{"compound": "initially clean Cu(110) with 11.2 Br atoms added per nm²", "system": "recoil ejection of Br from the surface, individual trajectory of bromine recoiling perpendicularly outward from the very top of the slab, initial kinetic energy 4.446 eV, 2 Br–Cu bonds to the surface, 0 K, 0.72 nm² cell", "method": "r²SCAN molecular dynamics", "sphere-integrated magnetic moment on the Br after 16.46 fs [Bohr magnetons]": 0.00, "sphere-integrated magnetic moment on the Br after 35.04 fs [Bohr magnetons]": 0.00, "sphere-integrated magnetic moment on the Br after 56.96 fs [Bohr magnetons]": 0.00, "sphere-integrated magnetic moment on the Br after 78.82 fs [Bohr magnetons]": 0.00, "sphere-integrated magnetic moment on the Br after 110.67 fs [Bohr magnetons]": 0.30, "sphere-integrated magnetic moment on the Br after 152.52 fs [Bohr magnetons]": 0.40}
{"compound": "initially bare Ru(0001), then modified (added Br: 1.3 per nm²)", "system": "recoil ejection of Br from the surface, kick along the outward normal to the Br atom, which has 3 Br-Ru bonds to the surface and is outermost, 0.76 nm² cell at 0 K, one trajectory after a recoil of 3.94 eV", "method": "r²SCAN molecular dynamics", "sphere-integrated magnetic moment on the Br after 17.17 fs [Bohr magnetons]": 0.00, "sphere-integrated magnetic moment on the Br after 37.62 fs [Bohr magnetons]": 0.00, "sphere-integrated magnetic moment on the Br after 62.57 fs [Bohr magnetons]": 0.00, "sphere-integrated magnetic moment on the Br after 88.28 fs [Bohr magnetons]": 0.00, "sphere-integrated magnetic moment on the Br after 124.07 fs [Bohr magnetons]": 0.33}